SevenNet-0 (machine-learned potential) run on TiNbMo4 in F-43m finished: polycrystalline longitudinal elastic wave velocity v_l = 5.080 km s⁻¹, transverse wave speed c_T in a polycrystalline solid = 1.740 km s⁻¹, θ_D from the mean sound velocity = 227.6 K
DFT-LDA run on wolframite-type nickel(II) molybdate, +2% biaxial strain in the (010) plane (remark: not the ground state) finished: magnetization M = 0.33 μB per atom
GGA-PBEsol run on thortveitite-type scandium digermanate in C2/m, No. 12 finished: heat of formation = -2.60 eV atom⁻¹
HSE06 hybrid DFT run on Fe3Pt3Sb2As in P-6, No. 174 finished: average DOS within approximately ±0.2 eV of the Fermi level = 0.329 states/eV per atom, spin polarization ratio near the Fermi energy = -1.41 %, highest spin moment of any atom = 3.150 Bohr magnetons
r2SCAN meta-GGA run on Al5C3N in P63mc, No. 186, +1% uniaxial strain along [11-20] finished: elastic strain energy = 1.067 meV per atom, axial stress under uniaxial loading (tensile positive) = 3.011 GPa
SevenNet-0 (machine-learned potential) run on Pb2ZnSe3 in Cc, on the lattice of Cd2ZnSe3 (remark: without LO-TO splitting) finished: highest-frequency Γ mode without LO–TO splitting = 229 cm⁻¹
SCAN+rVV10 run on KAgF2 in R-3m finished: heat of formation = -1.99 eV atom⁻¹
r²SCAN+D3(BJ) run on LiCd2InSe2S2 in Fmm2, No. 42 finished: direction-averaged hole mass m_h (harmonic mean) = 0.452 m_e
GGA-PBEsol run on ordered Hf2Se0.5S0.5 in P-6m2, No. 187 finished: elastic stiffness coefficient c33 = 280.2 GPa, elastic stiffness coefficient c44 = 102.0 GPa, direction-averaged Drude plasma frequency = 2.692 eV, Drude ħω_p (ab-plane component) = 2.957 eV, c-axis Drude plasma frequency = 2.061 eV, ⟨ρλ⟩ (orientational average) = 25.68 10⁻¹⁶ Ω m²
HSE06 hybrid DFT run on lithium carbodiimide in R-3m, No. 166 finished: heat of formation = -0.72 eV atom⁻¹
r2SCAN meta-GGA run on Ta2ZrSi3C6 in P3m1 finished: average DOS within approximately ±0.4 eV of the Fermi level = 0.296 states/eV per atom
N12 run on NaBaSeF in P4/nmm, No. 129, on the lattice of NaBaTeF (remark: without LO-TO splitting) finished: highest-frequency Γ mode without LO–TO splitting = 250 cm⁻¹
PBEsol+SOC run on FeCo2Al4 in I4/mmm finished: magnetization M = 0.02 μB per atom
PET-OMat-S (machine-learned potential) run on Ru5IrNi3 in P31m, No. 157 finished: elastic stiffness coefficient c44 = 112.7 GPa, ν_VRH = 0.276, polycrystalline longitudinal elastic wave velocity v_l = 5.914 km s⁻¹, transverse wave speed c_T in a polycrystalline solid = 3.288 km s⁻¹, θ_D from the mean sound velocity = 462.6 K
HSE06+D3(BJ) run on In2Ga2STeSe2 in Pm, No. 6 finished: theoretical energy gap = 1.22 eV
r2SCAN meta-GGA run on Cs2KYNb2O8 in P3m1, No. 156 finished: ε_∞ (isotropic average) = 3.122, isotropically averaged refractive index n(λ → ∞) = 1.767, double refraction (n_e − n_o) = 0.003